First-principles data

With r²SCAN, we obtain for the (100) surface of HfO2 (space group Pca21) (7.9 Å film) a valence band maximum below the vacuum level of 7.41 eV.
With PBE+D3, we obtain for a 2D slab of rhombohedral Bi2Te3 (space group R-3m) (3-layer) a cleavage energy of 0.38 J m-2.
With HSE06@PBE, we obtain for the (010) facet of monoclinic AlGaAs2 (space group Cm) (film 7.9 angstroms in thickness) a calculated minimum vertical band gap of 2.339 eV.
Calculations on the (11-20) facet of hexagonal CrSi (space group P63/mmc) (film 8.3 angstroms in thickness) with LDA (remark: doubtful: it includes the strain energy of another functional's geometry) yield an E_surf of 1.06 J m-2.